We ran DD-PBE0 on HSE06 geometries on the complex formed by an O vacancy and a W dopant on a Hf site in baddeleyite-type HfO2 (charge +1, spin 1/2, on the O site with 4 Hf at a mean 2.20 Å, about C1 symmetry, nucleus: Hf with 7 O at 2.03 to 2.26 Å, 3.55 Å from the atom with the most spin) (remark: hardly checked against measurements for such a metal; the isotropic part lacks core polarization) and found that its ¹⁷⁷Hf Fermi contact hyperfine interaction is 8.80 MHz and its axial part (A∥ − A_iso)/2 of the ¹⁷⁷Hf hyperfine tensor is 0.54 MHz.